Simulation summary

When the gas-phase reaction ZrI(OMe)3 → Zr(OMe)3 + I is calculated with a collision-limit estimate on ωB97M-V//PBE0-D3(BJ) (remark: not checked against measurements), the log10 of an upper bound on the high-pressure rate constant in s⁻¹ (200 °C) is -20.9, the log10 of an upper bound on the high-pressure rate constant in s⁻¹ (300 °C) is -14.2 and the log10 of an upper bound on the high-pressure rate constant in s⁻¹ (400 °C) is -9.4.
We ran a collision-limit estimate on ωB97M-V//PBE0-D3(BJ) on the gas-phase reaction [Sc(OMe)3]2 → 2 Sc(OMe)3 (remark: not checked against measurements; unsure, as CCSD(T) disagrees) and found that its log10 of an upper bound on the high-pressure rate constant in s⁻¹ (200 °C) is -7.4, its log10 of an upper bound on the high-pressure rate constant in s⁻¹ (300 °C) is -2.4 and its log10 of an upper bound on the high-pressure rate constant in s⁻¹ (400 °C) is 1.0.
We ran a collision-limit estimate on ωB97M(2)//PBE0-D3(BJ) on the gas-phase reaction Al(NMe2)(OiPr)2 → Al(OiPr)2 + NMe2 (remark: not checked against measurements) and found that its log10 of an upper bound on the high-pressure rate constant in s⁻¹ (200 °C) is -22.8, its log10 of an upper bound on the high-pressure rate constant in s⁻¹ (300 °C) is -15.4 and its log10 of an upper bound on the high-pressure rate constant in s⁻¹ (400 °C) is -10.1.
We ran a collision-limit estimate on ωB97M-V//PBE0-D3(BJ) on the gas-phase reaction Ge(C5Me5)2 → Ge(C5Me5) + C5Me5 (remark: not checked against measurements) and found that its log10 of an upper bound on the high-pressure rate constant in s⁻¹ (200 °C) is -5.1, its log10 of an upper bound on the high-pressure rate constant in s⁻¹ (300 °C) is -0.4 and its log10 of an upper bound on the high-pressure rate constant in s⁻¹ (400 °C) is 3.0.
We ran a collision-limit estimate on PBE0-D3(BJ) on the gas-phase reaction GaMe2(OiPr) → GaMe2 + OiPr (remark: not checked against measurements) and found that its log10 of an upper bound on the high-pressure rate constant in s⁻¹ (200 °C) is -23.3, its log10 of an upper bound on the high-pressure rate constant in s⁻¹ (300 °C) is -15.8 and its log10 of an upper bound on the high-pressure rate constant in s⁻¹ (400 °C) is -10.6.
We ran a collision-limit estimate on ωB97M(2)//PBE0-D3(BJ) on the gas-phase reaction PF2 → PF + F (remark: not checked against measurements) and found that its log10 of an upper bound on the high-pressure rate constant in s⁻¹ (200 °C) is -38.2, its log10 of an upper bound on the high-pressure rate constant in s⁻¹ (300 °C) is -28.7 and its log10 of an upper bound on the high-pressure rate constant in s⁻¹ (400 °C) is -22.0.
When the gas-phase reaction SiCl3(OMe) → SiCl3 + OMe is calculated with a collision-limit estimate on r2SCAN-D4//PBE0-D3(BJ) (remark: not checked against measurements), the log10 of an upper bound on the high-pressure rate constant in s⁻¹ (200 °C) is -31.0, the log10 of an upper bound on the high-pressure rate constant in s⁻¹ (300 °C) is -22.3 and the log10 of an upper bound on the high-pressure rate constant in s⁻¹ (400 °C) is -16.2.
We ran a collision-limit estimate on ωB97M-V//PBE0-D3(BJ) on the gas-phase reaction Hf(NHtBu)(OMe)3 → Hf(OMe)3 + NHtBu (remark: not checked against measurements) and found that its log10 of an upper bound on the high-pressure rate constant in s⁻¹ (200 °C) is -23.8, its log10 of an upper bound on the high-pressure rate constant in s⁻¹ (300 °C) is -15.8 and its log10 of an upper bound on the high-pressure rate constant in s⁻¹ (400 °C) is -10.2.
We ran a collision-limit estimate on ωB97M(2)//PBE0-D3(BJ) on the gas-phase reaction Y(nPr)Cl2 → YCl2 + nPr (remark: not checked against measurements) and found that its log10 of an upper bound on the high-pressure rate constant in s⁻¹ (200 °C) is -11.0, its log10 of an upper bound on the high-pressure rate constant in s⁻¹ (300 °C) is -5.7 and its log10 of an upper bound on the high-pressure rate constant in s⁻¹ (400 °C) is -2.0.
When the gas-phase reaction Ag(hfac)(NH3) → Ag(hfac) + NH3 (hfac: hexafluoroacetylacetonato) is calculated with a collision-limit estimate on CCSD(T)//PBE0-D3(BJ) (remark: not checked against measurements), the log10 of an upper bound on the high-pressure rate constant in s⁻¹ (200 °C) is 4.9, the log10 of an upper bound on the high-pressure rate constant in s⁻¹ (300 °C) is 7.0 and the log10 of an upper bound on the high-pressure rate constant in s⁻¹ (400 °C) is 8.5.
When the gas-phase reaction SiFCl3 → SiFCl2 + Cl is calculated with a collision-limit estimate on CCSD(T)//PBE0-D3(BJ) (remark: not checked against measurements), the log10 of an upper bound on the high-pressure rate constant in s⁻¹ (200 °C) is -33.6, the log10 of an upper bound on the high-pressure rate constant in s⁻¹ (300 °C) is -24.7 and the log10 of an upper bound on the high-pressure rate constant in s⁻¹ (400 °C) is -18.4.
When the gas-phase reaction GaBr3(OMe2) → GaBr3 + Me2O is calculated with a collision-limit estimate on r2SCAN-D4//PBE0-D3(BJ) (remark: not checked against measurements), the log10 of an upper bound on the high-pressure rate constant in s⁻¹ (200 °C) is 8.0, the log10 of an upper bound on the high-pressure rate constant in s⁻¹ (300 °C) is 9.7 and the log10 of an upper bound on the high-pressure rate constant in s⁻¹ (400 °C) is 10.9.
When the gas-phase reaction AlCl2Br → AlCl2 + Br is calculated with a collision-limit estimate on PBE0-D3(BJ) (remark: not checked against measurements), the log10 of an upper bound on the high-pressure rate constant in s⁻¹ (200 °C) is -27.7, the log10 of an upper bound on the high-pressure rate constant in s⁻¹ (300 °C) is -20.0 and the log10 of an upper bound on the high-pressure rate constant in s⁻¹ (400 °C) is -14.6.
When the gas-phase reaction [WH5]2 → 2 WH5 is calculated with a collision-limit estimate on ωB97M(2)//PBE0-D3(BJ) (remark: not checked against measurements; far from the other functionals), the log10 of an upper bound on the high-pressure rate constant in s⁻¹ (200 °C) is -27.3, the log10 of an upper bound on the high-pressure rate constant in s⁻¹ (300 °C) is -19.2 and the log10 of an upper bound on the high-pressure rate constant in s⁻¹ (400 °C) is -13.5.
When the gas-phase reaction BeCl2 → BeCl + Cl is calculated with a collision-limit estimate on PBE0-D3(BJ) (remark: not checked against measurements), the log10 of an upper bound on the high-pressure rate constant in s⁻¹ (200 °C) is -41.5, the log10 of an upper bound on the high-pressure rate constant in s⁻¹ (300 °C) is -31.4 and the log10 of an upper bound on the high-pressure rate constant in s⁻¹ (400 °C) is -24.2.
We ran a collision-limit estimate on CCSD(T)//PBE0-D3(BJ) on the gas-phase reaction FeCpMe(CO)2 → FeCp(CO)2 + Me (remark: not checked against measurements; a large T1 diagnostic) and found that its log10 of an upper bound on the high-pressure rate constant in s⁻¹ (200 °C) is -3.9, its log10 of an upper bound on the high-pressure rate constant in s⁻¹ (300 °C) is 0.1 and its log10 of an upper bound on the high-pressure rate constant in s⁻¹ (400 °C) is 2.9.
When the gas-phase reaction Ga(NMe2)2(OiPr) → Ga(NMe2)(OiPr) + NMe2 is calculated with a collision-limit estimate on ωB97M(2)//PBE0-D3(BJ) (remark: not checked against measurements), the log10 of an upper bound on the high-pressure rate constant in s⁻¹ (200 °C) is -14.2, the log10 of an upper bound on the high-pressure rate constant in s⁻¹ (300 °C) is -8.3 and the log10 of an upper bound on the high-pressure rate constant in s⁻¹ (400 °C) is -4.2.
We ran a collision-limit estimate on PBE0-D3(BJ) on the gas-phase reaction Y(hmds)3 → Y(hmds)2 + hmds (hmds: bis(trimethylsilyl)amido) (remark: not checked against measurements; the functionals disagree widely) and found that its log10 of an upper bound on the high-pressure rate constant in s⁻¹ (200 °C) is -31.4, its log10 of an upper bound on the high-pressure rate constant in s⁻¹ (300 °C) is -21.9 and its log10 of an upper bound on the high-pressure rate constant in s⁻¹ (400 °C) is -15.3.
When the gas-phase reaction [SiF2]2 → 2 SiF2 is calculated with a collision-limit estimate on ωB97M(2)//PBE0-D3(BJ) (remark: not checked against measurements; at the collision or kT/h limit), the log10 of an upper bound on the high-pressure rate constant in s⁻¹ (200 °C) is 13.0 and the log10 of an upper bound on the high-pressure rate constant in s⁻¹ (300 °C) is 13.1.
When the gas-phase reaction Zr(iBu)(NMe2)3 → Zr(NMe2)3 + iBu is calculated with a collision-limit estimate on PBE0-D3(BJ) (remark: not checked against measurements), the log10 of an upper bound on the high-pressure rate constant in s⁻¹ (200 °C) is -10.9, the log10 of an upper bound on the high-pressure rate constant in s⁻¹ (300 °C) is -5.4 and the log10 of an upper bound on the high-pressure rate constant in s⁻¹ (400 °C) is -1.6.
We ran a collision-limit estimate on PBE0-D3(BJ) on the gas-phase reaction SiCl2(C2H4) → SiCl2 + C2H4 (remark: not checked against measurements) and found that its log10 of an upper bound on the high-pressure rate constant in s⁻¹ (200 °C) is 5.7, its log10 of an upper bound on the high-pressure rate constant in s⁻¹ (300 °C) is 7.9 and its log10 of an upper bound on the high-pressure rate constant in s⁻¹ (400 °C) is 9.4.
When the gas-phase reaction W(NtBu)2Br2 → W(NtBu)2Br + Br is calculated with a collision-limit estimate on PBE0-D3(BJ) (remark: not checked against measurements), the log10 of an upper bound on the high-pressure rate constant in s⁻¹ (200 °C) is -24.0, the log10 of an upper bound on the high-pressure rate constant in s⁻¹ (300 °C) is -16.6 and the log10 of an upper bound on the high-pressure rate constant in s⁻¹ (400 °C) is -11.5.
When the gas-phase reaction Ga(NMe2)2(OH) → Ga(NMe2)2 + OH is calculated with a collision-limit estimate on CCSD(T)//PBE0-D3(BJ) (remark: not checked against measurements), the log10 of an upper bound on the high-pressure rate constant in s⁻¹ (200 °C) is -31.0, the log10 of an upper bound on the high-pressure rate constant in s⁻¹ (300 °C) is -22.5 and the log10 of an upper bound on the high-pressure rate constant in s⁻¹ (400 °C) is -16.5.
When the gas-phase reaction ZrCp2Cl2 → ZrCpCl2 + Cp is calculated with a collision-limit estimate on CCSD(T)//PBE0-D3(BJ) (remark: not checked against measurements), the log10 of an upper bound on the high-pressure rate constant in s⁻¹ (200 °C) is -20.4, the log10 of an upper bound on the high-pressure rate constant in s⁻¹ (300 °C) is -13.3 and the log10 of an upper bound on the high-pressure rate constant in s⁻¹ (400 °C) is -8.2.